Calculated properties

compound & symmetry & theory & mean free path of electrons at 300 K in r2SCAN [nm] \\
\hline
tetragonal LaInSn$_{2}$ & P4/mmm, No. 123 & phonons alone in r2SCAN, at 300 K & 7.2 \\
tetragonal LaPdSb$_{2}$ & P4/nmm, No. 129 & phonons alone in r2SCAN, at 300 K & 2.4 \\
La2MgCu2 & Cmmm & phonons alone in r2SCAN, at 300 K & 3.6 \\
cubic LiNiSb & F$\bar{4}$3m, No. 216 & phonons alone in r2SCAN, at 300 K & 9.7 \\
tetragonal La$_{2}$OsN$_{4}$ & I4/mmm, No. 139 & phonons alone in r2SCAN, at 300 K & 4.4 \\
LiScSi & P-62m & phonons alone in r2SCAN, at 300 K & 19.6 \\
hexagonal Th$_{2}$PdSi$_{3}$ & P6/mmm, No. 191 & phonons alone in r2SCAN, at 300 K & 7.2 \\
hexagonal Zr$_{2}$SiN & P6$_{3}$/mmc, No. 194 & phonons alone in r2SCAN, at 300 K & 4.2 \\
rhombohedral Na$_{3}$Pt$_{7}$B$_{2}$ & R$\bar{3}$m, No. 166 & phonons alone in r2SCAN, at 300 K & 6.8 \\
trigonal Y$_{2}$H$_{2}$O & P$\bar{3}$m1, No. 164 & phonons alone in r2SCAN, at 300 K & 13.0 \\
trigonal Ba$_{2}$Tl$_{3}$Sn & P3m1, No. 156 & phonons alone in r2SCAN, at 300 K & 2.4 \\
orthorhombic ThMo$_{2}$B$_{6}$ & Immm, No. 71 & phonons alone in r2SCAN, at 300 K & 16.1 \\
Y2AsTe & P63/mmc & phonons alone in r2SCAN, at 300 K & 8.2 \\
rhombohedral LuThAsS & R3m, No. 160 & phonons alone in r2SCAN, at 300 K & 4.5 \\
hexagonal WAl$_{5}$ & P6$_{3}$22, No. 182 & phonons alone in r2SCAN, at 300 K & 23.6 \\
tetragonal Li$_{3}$Pd$_{4}$Pb & I4/mmm, No. 139 & phonons alone in r2SCAN, at 300 K & 19.1 \\
tetragonal ScZrN$_{2}$ & P4/mmm, No. 123 & phonons alone in r2SCAN, at 300 K & 10.7 \\
tetragonal LiMg$_{2}$Pd$_{2}$Sb$_{2}$ & P$\bar{4}$m2, No. 115 & phonons alone in r2SCAN, at 300 K & 14.5 \\
hexagonal LiHg$_{3}$ & P6$_{3}$/mmc, No. 194 & phonons alone in r2SCAN, at 300 K & 4.8 \\
CoIrP & F-43m & phonons alone in r2SCAN, at 300 K & 18.8 \\
α-WSi$_{2}$ & - & phonons alone in r2SCAN, at 300 K & 51.4 \\
tetragonal LaThB$_{4}$C$_{4}$ & P4/m, No. 83 & phonons alone in r2SCAN, at 300 K & 7.6 \\
cubic Os$_{2}$AlSi & Fm$\bar{3}$m, No. 225 & phonons alone in r2SCAN, at 300 K & 11.5 \\
C14 CaMg$_{2}$ & - & phonons alone in r2SCAN, at 300 K & 15.9 \\
orthorhombic V$_{3}$BeN & Cmcm, No. 63 & phonons alone in r2SCAN, at 300 K & 3.9 \\
tetragonal ThZn$_{4}$ & I4/mmm, No. 139 & phonons alone in r2SCAN, at 300 K & 7.1 \\
tetragonal LaCoBN & P4/nmm, No. 129 & phonons alone in r2SCAN, at 300 K & 12.0 \\
orthorhombic HfTi$_{2}$B$_{4}$ & Immm, No. 71 & phonons alone in r2SCAN, at 300 K & 12.6 \\
Ni3Ga2Ge & P6/mmm & phonons alone in r2SCAN, at 300 K & 11.4 \\
monoclinic ordered TiGe$_{0.5}$Si$_{1.5}$ & C2, No. 5 & phonons alone in r2SCAN, at 300 K & 11.2 \\
tetragonal ScCuH & P4/nmm, No. 129 & phonons alone in r2SCAN, at 300 K & 8.3 \\
Li3IrPd2 & P-6m2 & phonons alone in r2SCAN, at 300 K & 23.6 \\